Computed values

According to SevenNet-0 (machine-learned potential), BaCrNiAs2 (I-4m2) (remark: doubtful: it relaxed to a cell whose proportions differ from the given one's by over 8%) has a second-order elastic constant C44 of 23.88 GPa, an isotropic Poisson ratio (VRH) of 0.346, a vL (polycrystal) of 3.768 km s⁻¹, a S-wave velocity of the polycrystalline material of 1.828 km s⁻¹ and a θD from elastic constants of 221.2 K.
According to PET-OMat-S (machine-learned potential), ZnCrN2 (P63mc) has a second-order elastic constant C44 of 76.62 GPa, a highest phonon frequency at q = 0 for the cell used in the calculation of 810.9 1/cm, an isotropic Poisson ratio (VRH) of 0.280, a vL (polycrystal) of 8.031 km s⁻¹, a S-wave velocity of the polycrystalline material of 4.437 km s⁻¹ and a θD from elastic constants of 700.0 K.